Simulation summary

- ScGa(BO3)2 (#148): G0W0@r2SCAN (with r2SCAN's spin-orbit coupling added) computed lowest direct energy gap at the G0W0 level including spin–orbit interaction 8.02 eV, computed difference between the direct and fundamental band gaps (G0W0+SOC) 0.20 eV
- Mg2ScSbO6 (#146): G0W0@r2SCAN (with r2SCAN's spin-orbit coupling added) computed lowest direct energy gap at the G0W0 level including spin–orbit interaction 6.60 eV, computed difference between the direct and fundamental band gaps (G0W0+SOC) 0.08 eV
- AgZnGaTe3 (#8): G0W0@r2SCAN (with r2SCAN's spin-orbit coupling added) computed lowest direct energy gap at the G0W0 level including spin–orbit interaction 0.98 eV, computed difference between the direct and fundamental band gaps (G0W0+SOC) 0.00 eV
- ZrGe2O6 (#162): G0W0@r2SCAN (with r2SCAN's spin-orbit coupling added) computed lowest direct energy gap at the G0W0 level including spin–orbit interaction 6.11 eV, computed difference between the direct and fundamental band gaps (G0W0+SOC) 0.23 eV
- Sr2YTaO6 (I4/m): G0W0@r2SCAN (with r2SCAN's spin-orbit coupling added) computed lowest direct energy gap at the G0W0 level including spin–orbit interaction 6.06 eV, computed difference between the direct and fundamental band gaps (G0W0+SOC) 0.06 eV
- Bi5ScO9 (#8): G0W0@r2SCAN (with r2SCAN's spin-orbit coupling added) computed lowest direct energy gap at the G0W0 level including spin–orbit interaction 2.45 eV, computed difference between the direct and fundamental band gaps (G0W0+SOC) 0.03 eV
- Ga2GeTe (I-42d): G0W0@r2SCAN (with r2SCAN's spin-orbit coupling added) computed lowest direct energy gap at the G0W0 level including spin–orbit interaction 1.01 eV, computed difference between the direct and fundamental band gaps (G0W0+SOC) 0.00 eV
- CsTa(PO4)2 (#12): G0W0@r2SCAN (with r2SCAN's spin-orbit coupling added) computed lowest direct energy gap at the G0W0 level including spin–orbit interaction 6.50 eV, computed difference between the direct and fundamental band gaps (G0W0+SOC) 0.08 eV
- Sc3Ga5O12 (#230): G0W0@r2SCAN (with r2SCAN's spin-orbit coupling added) computed lowest direct energy gap at the G0W0 level including spin–orbit interaction 6.28 eV, computed difference between the direct and fundamental band gaps (G0W0+SOC) 0.00 eV
- Cd2Zn2TeS3 (#5): G0W0@r2SCAN (with r2SCAN's spin-orbit coupling added) computed lowest direct energy gap at the G0W0 level including spin–orbit interaction 2.30 eV, computed difference between the direct and fundamental band gaps (G0W0+SOC) 0.00 eV
- ScSbTe3 (#160): G0W0@r2SCAN (with r2SCAN's spin-orbit coupling added) computed lowest direct energy gap at the G0W0 level including spin–orbit interaction 0.59 eV, computed difference between the direct and fundamental band gaps (G0W0+SOC) 0.00 eV
- thallium gallium telluride (#140): G0W0@r2SCAN (with r2SCAN's spin-orbit coupling added) computed lowest direct energy gap at the G0W0 level including spin–orbit interaction 1.17 eV, computed difference between the direct and fundamental band gaps (G0W0+SOC) 0.00 eV
- BaYF5 (C2/c): G0W0@r2SCAN (with r2SCAN's spin-orbit coupling added) computed lowest direct energy gap at the G0W0 level including spin–orbit interaction 11.58 eV, computed difference between the direct and fundamental band gaps (G0W0+SOC) 0.00 eV
- Ba3Hf2O7 (#139): G0W0@r2SCAN (with r2SCAN's spin-orbit coupling added) computed lowest direct energy gap at the G0W0 level including spin–orbit interaction 5.72 eV, computed difference between the direct and fundamental band gaps (G0W0+SOC) 0.05 eV
- SbTeBr (#62): G0W0@r2SCAN (with r2SCAN's spin-orbit coupling added) computed lowest direct energy gap at the G0W0 level including spin–orbit interaction 1.52 eV, computed difference between the direct and fundamental band gaps (G0W0+SOC) 0.06 eV
- Na2H2P2O7·6H2O (#15): G0W0@r2SCAN computed lowest direct energy gap at the G0W0 level including spin–orbit interaction 9.31 eV, computed difference between the direct and fundamental band gaps (G0W0+SOC) 0.00 eV
- As2Se2S (#12): G0W0@r2SCAN (with r2SCAN's spin-orbit coupling added) computed lowest direct energy gap at the G0W0 level including spin–orbit interaction 0.99 eV, computed difference between the direct and fundamental band gaps (G0W0+SOC) 0.00 eV
- P4Se5 (#33): G0W0@r2SCAN (with r2SCAN's spin-orbit coupling added) computed lowest direct energy gap at the G0W0 level including spin–orbit interaction 3.14 eV, computed difference between the direct and fundamental band gaps (G0W0+SOC) 0.06 eV
- Mg5Se4S (Immm): G0W0@r2SCAN (with r2SCAN's spin-orbit coupling added) computed lowest direct energy gap at the G0W0 level including spin–orbit interaction 3.63 eV, computed difference between the direct and fundamental band gaps (G0W0+SOC) 0.06 eV
- Ba6Y2In4O15 (P2/c): G0W0@r2SCAN (with r2SCAN's spin-orbit coupling added) computed lowest direct energy gap at the G0W0 level including spin–orbit interaction 3.96 eV, computed difference between the direct and fundamental band gaps (G0W0+SOC) 0.00 eV
- Cd2Ge2As3P (#5): G0W0@r2SCAN (with r2SCAN's spin-orbit coupling added) computed lowest direct energy gap at the G0W0 level including spin–orbit interaction 0.64 eV, computed difference between the direct and fundamental band gaps (G0W0+SOC) 0.00 eV
- AuSeO3 (#2): G0W0@r2SCAN (with r2SCAN's spin-orbit coupling added) computed lowest direct energy gap at the G0W0 level including spin–orbit interaction 2.75 eV, computed difference between the direct and fundamental band gaps (G0W0+SOC) 0.09 eV
- AgZn2InTe4 (#82): G0W0@r2SCAN (with r2SCAN's spin-orbit coupling added) computed lowest direct energy gap at the G0W0 level including spin–orbit interaction 1.24 eV, computed difference between the direct and fundamental band gaps (G0W0+SOC) 0.00 eV
- CdZn2Te3 (Cc): G0W0@r2SCAN (with r2SCAN's spin-orbit coupling added) computed lowest direct energy gap at the G0W0 level including spin–orbit interaction 1.96 eV, computed difference between the direct and fundamental band gaps (G0W0+SOC) 0.00 eV